compound & symmetry & case & theory & remark & result \\
\hline
Ba2Al & I4/mmm & - & PBEsol & - & near-Fermi-level density of states (DOS, window half-width ≈ 0.4 eV) 0.863 states/eV per atom \\
(001)-oriented Nb2Ta2Ti2C3 surface & C2/m, monoclinic & 21.7-Å-thick slab & r²SCAN & doubtful: it includes the strain energy of another functional's geometry & surface energy 2.56 J m-2 \\
Ac2CoCuO6 & C2/m & neutral Co vacancy, 40-atom cell & PBEsol & - & mean outward NN displacement Δr around the defect 0.180 Å; largest host-atom relaxation distance 0.221 Å \\
RhZn8 & I4/mmm & (110) surface, 11.5 Å film & PBEsol & - & computed electronic band gap 0.00 eV \\
(101)-oriented SnZn2Ag2 surface & P4/mbm, tetragonal & 10.7-Å-thick slab & PBEsol & - & surface energy 0.81 J m-2 \\
(11-20)-oriented AlMgB4 surface & P6/mmm, hexagonal & 9.1-Å-thick slab & r²SCAN & - & average nearest-neighbor distance 1.924 Å; film thickness t from the outermost nuclear positions 7.909 Å; shortest nearest-neighbor distance 1.614 Å \\
SnAg2BeTe4 & I-42m, tetragonal & - & PBEsol & - & frequency of the lowest Γ-point optical mode (negative values denote imaginary frequencies) 37.46 cm⁻¹ \\
Ni4RhHf & F-43m, cubic & Au_Rh center, 1/4 substitution & mBEEF & - & near-Fermi-level density of states (DOS, window half-width ≈ 0.4 eV) 0.954 states/eV per atom \\
K4AgCl5 & I4 & (110) surface, 13.5 Å film & r2SCAN+D3(BJ) & - & electron affinity (EA) 1.14 eV \\
GaIrV & P-62m, hexagonal & - & PBEsol & - & V/N 13.8 Å^3/atom \\
(110)-oriented Ni4PdSc5 surface & P4/mmm, tetragonal & 4.5-Å-thick slab & AM05 & - & electron work function 2.62 eV \\
Tl2MnSnTe4 & I-42m & neutral Mn vacancy, 32-atom cell & r²SCAN & not the ground state & net spin magnetic moment per cell 13.07 Bohr magnetons; maximum site-projected spin moment 4.457 Bohr magnetons \\